* Sr3As14 (P21/c, monoclinic): HSE06 theoretical smallest valence-to-conduction band separation at the same k-point 1.84 eV
* KFe2S3 (Cmcm, orthorhombic): r2SCAN theoretical smallest valence-to-conduction band separation at the same k-point 1.41 eV
* Li4(OH)3Br (P21/m, monoclinic): HSE06 theoretical smallest valence-to-conduction band separation at the same k-point 6.12 eV, density ρ 1.96 g/cc, E_compound − E_competing phases -20 meV atom⁻¹; vs experiment: Li4(OH)3Br (phase not stated): density 1.85 g/cm³ (solid close to the peritectic temperature of 289 C)
* K6CuSi2O8 (P-1, triclinic): HSE06 theoretical smallest valence-to-conduction band separation at the same k-point 3.82 eV